* monoclinic Mg2CdHgTe4 (space group Cm): PET-OMat-S (machine-learned potential) (remark: without LO-TO splitting) top optical phonon 247 cm-1